{"compound": "substrate-free Hf₀.₅Zr₀.₅O₂ film 6 cation layers thick, cut parallel to the (101) plane of the tetragonal P42/nmc crystal", "system": "indexed on a 3.6 × 3.6 × 5.2 Å cell, Hf and Zr in alternate planes, bare, doped with 2 Gd for Hf and 1 O vacancy per 45 Å² cell, dopants in the second cation layer", "method": "PBEsol on r2SCAN+rVV10 geometries", "remark": "not checked against measurements", "energy of solution of bixbyite Gd₂O₃ with formation of monoclinic HfO₂ [eV per Gd]": -0.747, "dopant-induced shift in the vacuum-level step ΔE_vac (dopant side minus far side) [eV]": -1.08}
{"compound": "substrate-free ZrO₂ film 6 cation layers thick, cut parallel to the (101) plane of the tetragonal P42/nmc crystal", "system": "indexed to lattice parameters 3.6, 3.6 and 5.2 Å, clean slab, each 45 Å² surface cell containing 1 O vacancy and 2 Gd on outermost-layer Zr sites", "method": "r2SCAN+rVV10", "remark": "not checked against measurements", "energy of solution of bixbyite Gd₂O₃ with formation of monoclinic ZrO₂ [eV per Gd]": -0.738, "dopant-induced shift in the vacuum-level step ΔE_vac (dopant side minus far side) [eV]": -0.13}
{"compound": "substrate-free HfO₂ film 6 cation layers thick, cut parallel to the (101) plane of the tetragonal P42/nmc crystal", "system": "indexed to lattice parameters 3.6, 3.6 and 5.2 Å, clean slab, each 45 Å² surface cell containing 1 O vacancy and 2 Gd on outermost-layer Hf sites", "method": "PBEsol on r2SCAN+rVV10 geometries", "remark": "not checked against measurements; the doped film is only metastable", "energy of solution of bixbyite Gd₂O₃ with formation of monoclinic HfO₂ [eV per Gd]": -0.899, "dopant-induced shift in the vacuum-level step ΔE_vac (dopant side minus far side) [eV]": -0.17}